[ωB97M-V//r2SCAN+rVV10] methylated amorphous SiO2 as a model for SiOCH, with 2.8 Si–CH3 nm⁻² and 1.4 OH nm⁻², butylamine adsorbed, 1.45 nm² surface unit cell (remark: not checked against measurements; one patch of a glass that a learned potential made; the slab may have a lower form): molecular adsorption energy (negative if bound) = -1.04 eV
[scalar-relativistic MP2] two-atom system of uncharged Xe and Ba in free space, lowest state found, head-on (180° c.m. scattering), c.m. energies (remark: not checked against measurements): distance of closest approach (at 1 eV) = 2.917 Å, distance of closest approach (at 3 eV) = 2.546 Å, distance of closest approach (at 10 eV) = 2.150 Å, distance of closest approach (at 30 eV) = 1.791 Å, distance of closest approach (at 100 eV) = 1.394 Å, distance of closest approach (at 300 eV) = 1.053 Å
[r2SCAN-D4//ωB97X-D3(BJ)] gas-phase ligand exchange Si(CH3)3(N(CH3)2) + Zn(C2H5)2 → Si(CH2CH3)(CH3)3 + Zn(N(CH3)2)(C2H5) (remark: not checked against measurements): activation enthalpy at 298 K (from separated reactants, singlet path) = 117.9 kJ/mol
[HSE06 on r2SCAN+rVV10 geometries] a free-standing (100) film of 2 cation layers cut from brookite (Pbca) TiO2, indexed on a 9.2 × 5.4 × 5.1 Å cell, bare (remark: not checked against measurements; the film left that phase as it relaxed, and what it became depends on the search; these methods wrongly put other TiO2 phases below rutile): energy relative to the bulk rutile (P42/mnm) phase = 526.8 meV per cation
[scalar-relativistic PBE0] two-atom system of uncharged H and Rb in free space, lowest state found, head-on (180° c.m. scattering), c.m. energies (remark: not checked against measurements): distance of closest approach (at 1 eV) = 1.515 Å, distance of closest approach (at 3 eV) = 1.346 Å, distance of closest approach (at 10 eV) = 1.050 Å, distance of closest approach (at 30 eV) = 0.762 Å, distance of closest approach (at 100 eV) = 0.507 Å, distance of closest approach (at 300 eV) = 0.3133 Å
[HSE06 on r2SCAN geometries] amorphous InGaZnO4 (cooled at 3 K/ps), O atom (bonded to 2 In, 1 Ga and 1 Zn; to 2 In and 2 Zn without the defect; 2.67 Å from the defect) at interstitial H (charge -1; as H on metal; nearest metals In at 1.9 Å, Zn at 1.9 Å, Zn at 2.5 Å, In at 3.2 Å and In at 3.3 Å) (remark: such values missed their lab check; a learned potential made the glass; usually not the lowest form at this charge; includes a lasting rearrangement of the glass; the sign means little, as η is near 1): quadrupole coupling C_Q of ¹⁷O = -1.20 MHz
[r2SCAN+rVV10] an adatom of Ti on free-standing monolayer InSe (remark: not checked against measurements): formation energy when neutral (from hcp Ti) = 1.84 eV
[r2SCAN + T-matrix and Boltzmann transport] 3C-GaP, Si at the P position, defect charge -1, conc. 1E20 cm-3, temp. 300 K, relaxation-time approx., w/o free-carrier scattering (remark: this method missed its lab check on dopants that give free carriers; the defect's scattering is probably a little low): phonon frequency (below which 50% of the heat is carried) = 2.0 THz, phonon mean free path (below which 50% of the heat is carried) = 800 nm